Computed values

Within PBEsol, GaFe3Mn2S8 [R-3m] is found to have an energy of formation of -0.52 eV/atom. ordered Hf0.5Ti0.5CoB3 [C2/m] (at 5 GPa) was studied in PBEsol, where its density of states within about 0.4 eV of the Fermi level equals 0.267 states/eV per atom. CdCu2GeS2Te2 [Ama2] was studied in MACE-MPA-0 (machine-learned potential), where its volume equals 24.7 Å³/atom. Ca8Rh [Fm-3m] was studied in PET-OMat-S (machine-learned potential), where its volume equals 38.5 Å³/atom. TaMoAsBi [Imm2] was studied in PET-OMAD-S (machine-learned potential) (remark: doubtful: it relaxed to a cell whose proportions differ from the given one's by over 8%; without LO-TO splitting), where its top optical phonon equals 262 cm-1. Within SevenNet-0+D3(BJ) (machine-learned potential), HgZnCd4Se6 [P1] (remark: without LO-TO splitting) is found to have a top optical phonon of 197 cm-1. Within PBEsol, Zn2BeMgSe4 [I-42m] is found to have an elastic Debye temperature of 294.0 K. Within r²SCAN, Al4Mg4Cr3 [Cm] is found to have a net moment of 1.03 μB/atom. As measured, Pd3Co (phase not stated) has a saturation moment per atom of 0.85 μB (extrapolated to 0 K and infinite field, magnetic induction). Within LDA, Pd3Co [R-3m] is found to have a net moment of 0.71 μB/atom. tetragonal perovskite strontium hafnate (-0.75% uniaxial strain along [110]) was studied in GLLB-SC (remark: doubtful), where its hole mass (harmonic mean over directions) equals 2.507 m_e. Within rMS-RPBEl, BiY2N2 [I4/mmm] is found to have a density of states within about 0.2 eV of the Fermi level of 0.930 states/eV per atom. Within PBEsol, B8 aluminum phosphide is found to have a density of states within about 0.2 eV of the Fermi level of 0.180 states/eV per atom and a mean Fermi velocity of 5.731 10⁵ m/s. InNi2PdSb [P3m1] (+2% biaxial strain in the (0001) plane) was studied in MACE-MPA-0 (machine-learned potential), where its volume equals 17.3 Å³/atom. Within GFN1-xTB (tight binding), Al5InAs4P2 [P3m1] (at 6 GPa) is found to have a volume of 20.7 Å³/atom. V3WO8 [Cmmm] was studied in PBEsol, where its volume equals 10.1 Å³/atom. pyrite-type PbO2 [Pa-3] (+1% biaxial strain in the (001) plane, other dimensions held) was studied in PBEsol, where its energy relative to the unstrained cell equals 2.196 meV/atom and its mean in-plane stress, positive in tension equals 3.162 GPa. InHg2AuS4 [Cm] was studied in r²SCAN, where its volume equals 25.4 Å³/atom. PtW4S10 [C2/m] was studied in r2SCAN+rVV10, where its density of states within about 0.4 eV of the Fermi level equals 0.252 states/eV per atom. RuNb5 [Cmmm] was studied in PBEsol, where its volume equals 16.7 Å³/atom. Within SevenNet-0 (machine-learned potential), Ga6N4PAs [P3m1] (remark: doubtful: it relaxed to a cell whose proportions differ from the given one's by over 8%; without LO-TO splitting) is found to have a top optical phonon of 598 cm-1. Zr2Nb2Ge3 [C2/m] was studied in LDA, where its theoretical band gap equals 0.00 eV. Within HSE12, Ga2Pd4Mg3 [P-3m1] (+2.4% biaxial strain in the (0001) plane, other dimensions held) (remark: doubtful) is found to have a density of states within about 0.2 eV of the Fermi level of 0.279 states/eV per atom and an energy relative to the unstrained cell of 14.38 meV/atom. Within PET-OMat-S (machine-learned potential), B3NP2 [P3m1] is found to have an elastic constant C44 of 153.5 GPa, a Poisson's ratio (Hill average) of 0.191, a Vickers hardness (empirical estimate) of 21.96 GPa, a longitudinal speed of sound in a polycrystal of 11.17 km/s, a transverse speed of sound in a polycrystal of 6.904 km/s and an elastic Debye temperature of 1058 K. Ga4ZnMnO8 [F-43m] (-2% biaxial strain in the (111) plane) was studied in r²SCAN, where its mean electron mass equals 0.26 m_e.